First-principles data

The etch step (*Ge)SiH3 → *GeH + SiH2(g) (SiH2 leaving) on Ge(111), with one H on each top Ge atom (1.25 nm² cell) was studied in r2SCAN+rVV10, where its length of the new Ge-H bond in the product equals 1.54 Å.